Computed values

Task: estimate the LDA result for (Y, F) co-substituted perovskite CaTiO3 (1 Y on Ti sites and 1 F on O sites per 8 formula units) (lowest-energy config. found, stress = 0, SG P1, pseudocubic a ≤ b ≤ c, single domain, 0 K, const. strain) (remark: the same calculation in r2SCAN+rVV10 missed its lab check; the cell is polar, so this may be a frozen ferroelectric's response; r2SCAN+rVV10 overestimates undoped CaTiO3's permittivity).
Answer: orientationally averaged static dielectric constant 70.5, static κ along the a axis 66.9, static dielectric tensor component εbb 84.7 and c-axis static dielectric constant 59.9

Task: estimate the LAK on r2SCAN geometries result for F-43m SiGe with [In_Si] = 1.5×10²¹ cm⁻³ (6.25% of Si sites) (long-range-ordered alloy, regularly spaced neutral dopants, constrained to the pristine r2SCAN cell, no SO coupling) (remark: not checked against measurements).
Answer: depth of the Fermi level below the VBM 0.381 eV and conduction band edge energy measured from the Fermi level 1.294 eV

Q: What does HSE06 on r2SCAN geometries give for a Zn atom (bonded to 4 O; 2.76 Å from the defect) at an O vacancy holding two H (charge +2; as one H on metal and a hydroxyl; the missing O was bonded to 3 In and 1 Ga; nearest metals Ga at 1.8 Å, In at 2.3 Å, In at 2.5 Å, In at 2.5 Å and Ga at 3.6 Å) in a-In–Ga–Zn–O with cation ratio In:Ga:Zn = 2:1:2 (remark: such values missed their lab check; a learned potential made the glass)?
A: The ⁶⁷Zn NQCC (C_Q) is 17.4 MHz.

Task: estimate the B2GP-PLYP-D3(BJ)//ωB97X-D3(BJ) result for gaseous Mo(OH)3 (name: trihydroxomolybdenum) (remark: the doublet is spin-contaminated, so the true gap may differ much).
Answer: Eel(doublet) − Eel(quartet) 0.62 eV

Task: estimate the r2SCAN on r2SCAN+rVV10 geometries result for one He atom in Nb2O5 (amorphous) (at the bottleneck of one simulation cell, within a ring of 7 Nb and 7 O, centered 1.98 Å from the nearest atom of the unperturbed glass, shortest contact He···O 2.12 Å) (remark: not checked against measurements; a learned potential made the glass).
Answer: gas permeation barrier, taken as the maximum insertion energy along the easiest path through the glass with respect to the free gas 0.77 eV and migration energy Em (deepest site to the peak of the lowest-barrier path across the glass) 0.75 eV

Q: What does r2SCAN ΔSCF on r2SCAN+rVV10 geometries give for an F atom (bonded to Al of the surface) of reacted SiF4 (split into F3Si (on Al, F and O) and F (on Al)) on a-Al2O3 (7.2 F/nm²) (adsorbed at a surface density of 0.90 × 10¹⁴ per cm²) (remark: not checked against measurements; one small patch, and a learned potential made the glass; the surface is metastable, as it has a lower form; other products may be lower)?
A: The chemical shift ΔEb of the fluorine 1s binding energy relative to fluorine bonded to silicon in SiF4 vapour is -3.45 eV, the F 1s binding-energy shift excluding final-state relaxation, relative to F bound to Si in gaseous SiF4 is -2.30 eV and the F 1s core-level shift minus its initial-state part, relative to F bonded to Si in gas-phase SiF4 is -1.15 eV.

Q: What does r2SCAN+rVV10 give for the reaction B-N + H2 → B-H + H-N of one molecule with one B-N bond in amorphous SiBCN with 8% H (modelled as Si28B24N54C8H10) (at one 1.49 Å bond picked as typical, with the attacked B bonded to 2 N and 1 C, and the leaving N to 1 B and 2 Si at angles of 104° and 129° to the bond) (remark: this method missed its lab check on reaction energies; the glass is a bond-switching model; this glass's gap and easiest reactions may be those of defects)?
A: The ΔEr with respect to the isolated gas molecule and the empty glass host (exothermic if < 0) is 0.28 eV.

Task: estimate the HSE06 result for Si at the Ti position (Si(Ti)) in cubic strontium titanium trioxide.
Answer: Si–O nearest-neighbour bond length for charge +2 1.68 angstrom, Si dopant offset from the lattice site at q = +2 0.29 angstrom, Si–O nearest-neighbour bond length for charge 0 1.84 angstrom and Si dopant offset from the lattice site at q = 0 0.00 angstrom